crystal  symmetry  system  expt.  theory  result
CsSe₃  P1̄, triclinic  uniaxially strained by +2.4% along [001], zero transverse strain  -  PBE0  calculated direct band gap 2.562 eV
TiCo  Pnma  -  TiCo (Pm-3m): band gap = 0 eV (a metal, no gap)  LDA (VWN)  calculated bandgap energy 0.0 eV